Q: What does DFT (r2SCAN) give for orthorhombic Co6Mn5Si (Immm, #71)?
A: The magnetization M is 1.75 μ_B/atom.

Task: estimate the r2SCAN+rVV10 result for KNd3Te4 (P63/mmc) (remark: 4f moments left out).
Answer: magnetization M 0.00 μ_B/atom